Simulation summary

Compound; Symmetry; Case; Theory; Remark; Result
germylene (GeH2); P43212; -; r2SCAN+rVV10; -; min. optical phonon freq. at Γ (imag. as negative) 36.91 cm⁻¹
Mg3In2; P-3m1; -; PET-MAD-S 1.6 (machine-learned potential); -; min. optical phonon freq. at Γ (imag. as negative) 53.73 cm⁻¹
ZrTa2CN2; I4mm; -; DFT-PBEsol; -; min. optical phonon freq. at Γ (imag. as negative) 81.68 cm⁻¹
yttrium pyrogermanate (Y2Ge2O7); C2/m; +2% equibiaxial strain in (001), other strain components zero; DFT-PBEsol; doubtful: two programs disagree under PBEsol; min. optical phonon freq. at Γ (imag. as negative) 46.39 cm⁻¹
PbGe3Si; Imm2; in the SnGe3Si lattice; PET-OMAD-S (machine-learned potential); -; min. optical phonon freq. at Γ (imag. as negative) 25.56 cm⁻¹
LaCuSi; P63/mmc; -; DFT-r2SCAN; -; min. optical phonon freq. at Γ (imag. as negative) 81.12 cm⁻¹
NaIF; I4/mmm; -; DFT-HSE06; -; min. optical phonon freq. at Γ (imag. as negative) -116.8 cm⁻¹
SrAgO2; P4/mmm; +0.8% uniaxial strain along [001]; HISS; -; min. optical phonon freq. at Γ (imag. as negative) 107.2 cm⁻¹
AgF2H; P63/mmc; -; DFT-r2SCAN; -; "min. optical phonon freq. at Γ (imag. as negative) 17.51 cm⁻¹; average electronic part of the relative permittivity 2.299; n_avg (long-wavelength limit, mean over directions) 1.516; Δn (n_e − n_o) 0.031"
AuCuZnAl; F-43m; -; DFT-PBEsol; -; min. optical phonon freq. at Γ (imag. as negative) 100.1 cm⁻¹
barium orthothiophosphate (Ba3P2S8); R-3m; -; DFT-r2SCAN; -; "min. optical phonon freq. at Γ (imag. as negative) -34.67 cm⁻¹; average electronic part of the relative permittivity 4.995; n_avg (long-wavelength limit, mean over directions) 2.235; Δn (n_e − n_o) -0.071"
Sn8CSi; I-4; -; PET-OMAD-S (machine-learned potential); -; min. optical phonon freq. at Γ (imag. as negative) 43.60 cm⁻¹
Sc2Se2Te; Immm; -; GAM; -; min. optical phonon freq. at Γ (imag. as negative) 47.24 cm⁻¹
YMoGe; P4/nmm; on the lattice of YTaGe; DFT-PBEsol; -; min. optical phonon freq. at Γ (imag. as negative) 75.22 cm⁻¹
HfAu; P4/nmm; -; DFT-PBEsol; -; min. optical phonon freq. at Γ (imag. as negative) 97.40 cm⁻¹
Mn8CN; Fm-3m; -; DFT-PBEsol; doubtful; min. optical phonon freq. at Γ (imag. as negative) 82.30 cm⁻¹